Simulation summary

SevenNet-l3i5 (machine-learned potential) predicts that ZrTaNb$_{2}$N$_{4}$ (zirconium tantalum niobium nitride) (P3m1) has a lowest optical phonon at the zone centre (negative if imaginary) of 92.50 cm⁻¹.

PET-OMat-S (machine-learned potential) predicts that δ-titanium nitride (+0.75% biaxial strain in the (001) plane) has a lowest optical phonon at the zone centre (negative if imaginary) of 466.3 cm⁻¹.

PBEsol predicts that SrTiO3 (Amm2) (+0.8% uniaxial strain along [100]) has an energy relative to the unstrained cell of 0.578 meV/atom and a uniaxial stress, positive in tension of 2.159 GPa.

SevenNet-0 (machine-learned potential) predicts that Sc$_{2}$PbHfO$_{6}$ (scandium lead hafnium oxide) (P4/mmm) has a volume of 13 Å³/atom.

r2SCAN predicts that VSi$_{5}$C$_{6}$ (P3m1) has a density of states within about 0.4 eV of the Fermi level of 0.124 states/eV per atom, a spin polarisation near the Fermi level of 67.99 % and a largest spin moment on one atom of 0.900 μB.

PBE gives NiAg (P63/mmc) (remark: doubtful) a net moment of 0.1 μB/atom.

MACE-MPA-0 (machine-learned potential) predicts that Co$_{5}$Pt$_{3}$Ni$_{2}$ intermetallic (P2/m) has an energy of formation of 0.0 eV/atom.

SevenNet-l3i5 (machine-learned potential) gives TaSbV$_{2}$O$_{10}$ (P4) (remark: doubtful) a lowest optical phonon at the zone centre (negative if imaginary) of 19.32 cm⁻¹.